First-principles data

At the r²SCAN+rVV10 level, a top Ga atom (originally bonded to 3 F and 2 O) carrying 2 CF3COO (the surface has 2 F fewer) on fluorinated β-Ga2O3(010), with 11.6 F per nm² (1.37 nm² cell) (remark: the surface is metastable, as it has a lower form) shows a Bader charge of the Ga atom of 2.12 e, a total Bader charge of the ligands of -1.31 e, an outward displacement of the Ga atom of 0.19 Å, a length of the Ga atom's shortest bond to the surface of 1.87 Å and a number of the Ga atom's remaining bonds to the surface of 4.